Computed values

[r2SCAN meta-GGA] CaGeN2 in I-42d, (110)-oriented surface: surface energy σ = 1.47 J/m²
[r2SCAN meta-GGA] ErNi6Si4 in P-6m2: modulus of elasticity in shear = 80 GPa, elastic modulus (E) = 211 GPa